formula & case & theory & remark & unit-cell parameter a [Å] \\
\hline
Sr-Si codoped zincblende AlN with 8.33% and 8.33% of the cations replaced, respectively & stress-free, one quasi-random Al40Sr4Si4N48 cell & r²SCAN & not checked against measurements & 4.446 \\